Simulation summary

Q: What does r2SCAN meta-GGA give for TaTmSr₂O₆ (P2₁/c, #14) (for T = 300 K)?
A: The ω at 50% κ_ph accumulation is 60 cm^-1 and the ω at 90% κ_ph accumulation is 196 cm^-1.